Calculated properties

W3GeSi5 (Fmm2) | WC | volume: 13.8 Å³ per atom
Zn<sub>2</sub>Hg<sub>3</sub>MgS<sub>6</sub> (P3m1) | HSE06@PBE | computed smallest direct gap: 1.221 eV
Tl<sub>2</sub>Ba (P6<sub>3</sub>/mmc) | RPBE | formation energy: -0.42 eV per atom
Ba4PdO6 (R-3c) | DFT-PBEsol | computed band gap: 1.27 eV